Computed values

According to PBEsol, CaCoF6 (#166) (using the BaCoF6 cell parameters) has a calculated bandgap of 0.00 eV.
At the LDA (VWN) level, Pd2CuSn (Fm-3m) shows a calculated bandgap of 0.00 eV.
According to GW (G0W0 from r2SCAN), AgNCO (#160) has a calculated bandgap of 3.94 eV.
According to HSEsol, Co2Ag2CuNi (#12) has a calculated bandgap of 0.00 eV.